DFT results

GAM run on Ba4GeBr4(010) surface [C2/m], d_slab = 9.5 Å (remark: doubtful: it includes the strain energy of another functional's geometry) finished: surface energy = 0.3 J/m²
r²SCAN+SOC run on SnCaBa(010) surface [Pnma], d_slab = 10.5 Å (remark: doubtful: it includes the strain energy of another functional's geometry) finished: surface energy = 0.7 J/m²
LDA run on NpYSb2(110) surface [P4/mmm], d_slab = 6.1 Å (remark: doubtful: it includes the strain energy of another functional's geometry) finished: surface energy = 0.8 J/m²
r²SCAN+SOC run on Zn2PdBa(001) surface [Cmcm], d_slab = 11.3 Å (remark: doubtful: it includes the strain energy of another functional's geometry) finished: surface energy = 0.7 J/m²
HSE06 run on Mn2Rh3Sb [P-3m1], (10-10) surface, 3.8 Å film (remark: doubtful: it includes the strain energy of another functional's geometry) finished: surface energy = 1.8 J/m²
r²SCAN run on CoIrTa(10-10) surface [P63/mmc], d_slab = 14.6 Å finished: surface energy = 2.7 J/m²
HISS run on Y4CuIn [P21/m], (010) surface, 10.4 Å film (remark: doubtful: it includes the strain energy of another functional's geometry) finished: surface energy = 1.2 J/m²
HSE06 run on Al2GaLa2Ge(11-20) surface [P-6m2], d_slab = 4.3 Å (remark: doubtful: it includes the strain energy of another functional's geometry) finished: surface energy = 1.2 J/m²
r²SCAN+SOC run on InMgCa(001) surface [Pnma], d_slab = 4.4 Å (remark: doubtful: it includes the strain energy of another functional's geometry) finished: surface energy = 0.8 J/m²
HSE06 run on AlPtLaSi2(100) surface [I4mm], d_slab = 8.7 Å (remark: doubtful: it includes the strain energy of another functional's geometry) finished: surface energy = 1.1 J/m²
HSE12 run on Ga2ZnMn5(100) surface [I4/mmm], d_slab = 3.8 Å (remark: doubtful: it includes the strain energy of another functional's geometry) finished: surface energy = 1.3 J/m²
PBEsol run on Cu5Ni4(101) surface [I4/mmm], d_slab = 9.5 Å finished: surface energy = 2.3 J/m²
HSE06 run on ordered Hg0.5Zn0.5Se(110) surface [I-42d], d_slab = 8.3 Å finished: surface energy = 0.2 J/m²
HSE06 run on CdGa2HfO6 [P-3m1], (10-10) surface, 11.9 Å film finished: surface energy = 0.3 J/m²
PBEsol run on GaMn2Cr(110) surface [P4/mmm], d_slab = 8.0 Å (remark: doubtful) finished: surface energy = 2.2 J/m²
sX-LDA run on Rb2Te5(110) surface [C2/m], d_slab = 6.7 Å (remark: doubtful: it includes the strain energy of another functional's geometry) finished: surface energy = 0.2 J/m²